{"formula": "TaWMo2C4", "sg": "Pmm2, no. 25", "xc": "PET-OMat-S (machine-learned potential)", "bulk modulus B0 [GPa]": 334}
{"formula": "NbNiCu2", "sg": "P4mm, no. 99", "xc": "PBEsol", "remark": "without LO-TO splitting", "maximum zone-center phonon frequency (no LO-TO splitting) [cm⁻¹]": 263}
{"formula": "FeCo3S4", "sg": "I-42m, no. 121", "xc": "rVV10", "volume per atom [A^3/atom]": 16.2}
{"formula": "Bi2S2Te", "sg": "C2/m, no. 12", "case": "[100] axis strained uniaxially by -0.75%", "xc": "r2SCAN+D3(BJ)", "elastic strain energy [meV/atom]": 0.298, "σ_uniaxial (tensile > 0) [GPa]": -0.441}
{"formula": "stannite Cu2ZnGeS4", "sg": "I-42m, no. 121", "xc": "r2SCAN", "heat of formation [eV/atom]": -0.58}
{"formula": "Cs2Na3LiAsP", "sg": "Pm", "xc": "PBEsol", "volume per atom [A^3/atom]": 30.5}
{"formula": "zinc-blende InP", "sg": "F-43m, no. 216", "case": "+1.2% [110]/[001] shear strain", "xc": "PBE0-1/3", "theoretical bandgap energy [eV]": 2.49, "lab value": "InP (F-43m): band gap = 1.3 eV (p-type)"}
{"formula": "W2IrCo", "sg": "P4/mmm, no. 123", "xc": "BEEF-vdW", "lowest zone-center optical phonon frequency (negative if imaginary) [cm⁻¹]": 110.8}
{"formula": "VWNbRu", "sg": "F-43m, no. 216", "case": "lattice fixed to that of VWMoRu", "xc": "LDA", "DOS within ~0.2 eV of EF [states/eV per atom]": 0.654}
{"formula": "TiSe3", "sg": "P21/m, no. 11", "xc": "r2SCAN+D3(BJ)", "volume per atom [A^3/atom]": 21.6}
{"formula": "BaAg2SnS4", "sg": "I222", "case": "-1.2% uniaxial strain along [010]", "xc": "PBEsol", "theoretical smallest valence-to-conduction band gap at the same k-point [eV]": 0.646}
{"formula": "Si3GeO8", "sg": "P2, no. 3", "xc": "RPA@r2SCAN", "mixing energy relative to GeO2 and SiO2 in the Pbcn structure [meV/atom]": 13.96}
{"formula": "Ga4AlBP6", "sg": "P3m1, no. 156", "xc": "PBEsol", "theoretical smallest valence-to-conduction band gap at the same k-point [eV]": 0.680}
{"formula": "CaAl2Ge2O8", "sg": "P-3, no. 147", "xc": "PBEsol", "remark": "doubtful", "direction-averaged hole mass mh (harmonic mean) [m_0]": 5.038}
{"formula": "KCaBiI6", "sg": "P312, no. 149", "xc": "PBEsol", "elastic-constant Debye temperature TD [K]": 85.88}
{"formula": "In2Se", "sg": "P-3m1", "xc": "vdW-DF-cx", "lowest zone-center optical phonon frequency (negative if imaginary) [cm⁻¹]": 84.35}